{"compound": "amorphous In-Ga oxide (In:Ga = 1:1)", "system": "O atom (bonded to 1 In and 2 Ga at 1.86 to 2.17 Å), defect-free, quenched sample 5", "method": "r2SCAN with semicore states", "remark": "such values missed their lab check; a learned potential made the glass", "quadrupole coupling C_Q of ¹⁷O [MHz]": 4.54}
{"compound": "copper", "space_group": "Fm-3m", "system": "Ta-P complex formed by replacing two Cu atoms with one Ta and one P, 2.52 Å pair in a 108-site cell, parent sites 2.53 Å apart, 4 host atoms common to both first shells", "method": "r2SCAN", "shortest P-Cu distance [Å]": 2.41, "displacement of P off the lattice site [Å]": 0.11}
{"compound": "monoclinic gallium(III) oxide", "system": "C_O-Ca_Ga associate, global-minimum configuration found for each charge state", "method": "HSE06", "remark": "the supercell may bias an open shell's anisotropy; not checked against measurements", "slope of the formation energy with tensile biaxial strain in the (001) plane (charge 0) [meV/%]": -207, "slope of the formation energy with tensile strain under uniaxial stress along [100] (charge 0) [meV/%]": -13}
{"compound": "ditantalum nitride", "space_group": "P-31m", "system": "Na impurity, Δμi ≤ 0 and vacancy E_f ≥ 0 as the only bounds on the rich limits, no limits from other compounds", "method": "r2SCAN", "remark": "this method missed its lab check", "equilibrium activation energy of diffusion by Ta vacancies, from its most stable site (Ta-rich) [eV]": 6.34, "equilibrium activation energy of diffusion by Ta vacancies, from its most stable site (N-rich) [eV]": 4.79}
{"compound": "Rh substituting for one Ta atom at a depth of 1.2 Å in Si-terminated TaSi2(10-12)", "method": "RPBE on rescaled rev-vdW-DF2 geometries", "remark": "the same calculation in rev-vdW-DF2 missed its lab check on pure metals", "substitution energy (Rh taken from solid Rh, Ta returned to solid Ta) [eV]": -0.15, "segregation energy (from the like site 4.2 Å deep, negative if this site is favored) [eV]": -1.00}
{"compound": "platinum", "space_group": "Fm-3m", "system": "Pd replacing Pt at the peak of the γ-surface path for a 1/6[11-2] displacement on (111)", "method": "PBEsol on r2SCAN geometries", "remark": "not checked against measurements", "segregation energy (on the site nearest the fault plane, negative if bound) [eV]": -0.003, "segregation energy (on the lowest site near the fault, negative if bound) [eV]": -0.011}
{"compound": "the reaction HCOOH* + Cl* → HCOO* + HCl* on Rh(100)", "method": "harmonic transition-state theory on rev-vdW-DF2", "remark": "this method missed its lab check on barriers; freeing the products takes more than this barrier; probably too high; no saddle, and the path may rise further; a reactant or product has no intact minimum", "log10 of the forward rate constant in s⁻¹ (200 °C, per site at unit coverages)": 3.4, "log10 of the forward rate constant in s⁻¹ (300 °C, per site at unit coverages)": 5.3, "log10 of the forward rate constant in s⁻¹ (400 °C, per site at unit coverages)": 6.6}
{"compound": "single P atom adsorbed on monolayer 1T-SnS2", "method": "transition-state theory on PBEsol with r2SCAN+rVV10's prefactor", "remark": "the same calculation in r2SCAN+rVV10 missed its lab check on barriers", "rate per path of hopping in the easiest direction (25 °C) [s⁻¹]": 7100, "rate per path of hopping in the easiest direction (100 °C) [s⁻¹]": 490000, "rate per path of hopping in the easiest direction (250 °C) [s⁻¹]": 6.2e+07, "rate per path of hopping in the easiest direction (400 °C) [s⁻¹]": 9.1e+08}